Calculated properties

At the PET-OMat-S (machine-learned potential) level, the (001) ZrGeO4 surface (I4_1/a) (film thickness 5.3 Å) shows a surface energy of 0.8 J/m².

At the r²SCAN level, In3Ga2AlN6 (indium gallium aluminum nitride) (Cm) shows a lattice parameter a of 12.31 Å, a b of 3.336 Å and a length of lattice vector c of 7.994 Å.

According to GGA-PBE, the (11-20) facet of CdSnMoO6 (cadmium tin molybdenum oxide) (P312) (film thickness 8.0 Å) has a surface energy of 0.8 J/m².

According to GGA-PBEsol, the (010) ordered Sc0.5Al0.5N surface (C2/m) (film thickness 6.0 Å) has an E_vac − E_CBM of 2.7 eV.